Calculations on an O atom (bonded to 1 In, 1 Ga and 1 Zn; 3.76 Å from the defect) at interstitial H (charge -1; as a hydroxyl; nearest metals Zn at 2.3 Å, Zn at 2.5 Å, In at 2.6 Å, In at 2.6 Å and Ga at 3.0 Å) in amorphous InGaZnO4 (cooled at 3 K/ps) with LAK on r2SCAN geometries (remark: such values missed their lab check; a learned potential made the glass; it may ionize in a larger cell; metals trap two of the electrons, and in HSE06 such forms are almost never as stable as charge +1) yield a ¹⁷O QCC (C_Q) of 4.28 MHz.